crystal, case, theory, remark, result
gas-phase dissociation In(MeCp)Me2 → InMe2 + MeCp, -, ωB97M-V//ωB97X-D3(BJ), not checked against measurements, dissociation energy at 0 K 2.50 eV
(001)-oriented SrRuO₃/P4mm-BaTiO₃/SrRuO₃ heterostructure with RuO₂-terminated electrodes under short-circuit boundary conditions, "17 cation planes thick, ending in BaO, cubic perovskite SrRuO3 strained to fit the film, abrupt single-domain model, with Ca in place of all the outermost cations at its top interface, polarized toward the top interface, planes counted from the interface that the polarization points away from", r²SCAN+rVV10, not checked against measurements, out-of-plane polar cation–anion displacement δ_z in cation plane 1 0.04 Å; out-of-plane polar cation–anion displacement δ_z in cation plane 2 0.09 Å; out-of-plane polar cation–anion displacement δ_z in cation plane 3 0.08 Å; out-of-plane polar cation–anion displacement δ_z in cation plane 4 0.09 Å; out-of-plane polar cation–anion displacement δ_z in cation plane 5 0.07 Å; out-of-plane polar cation–anion displacement δ_z in cation plane 6 0.09 Å